| Formula | Space group | System | Functional | Result |
|---|---|---|---|---|
| WC | P-6m2 | substitutional iron on the tungsten site | PBEsol on r2SCAN geometries | atomic magnetic moment of iron 0 μ_B |
| Os | P6_3/mmc | vacancy-mediated iron diffusion, on Os's site, paired with a vacancy of Os | RPBE on r2SCAN geometries | magnetic moment of Fe at the transition state 1.59 μ_B |
| Ti2AlC | P6_3/mmc | iron hopping between interstitial positions | DFT-r2SCAN | magnetic moment of the iron atom in the minimum-energy configuration 2.27 μ_B; relaxation volume Ω_rel of the lowest-energy state 8.5 Å³; closest Fe-Al contact in the lowest-energy structure 2.26 Å; closest Fe-Ti contact in the lowest-energy structure 2.62 Å |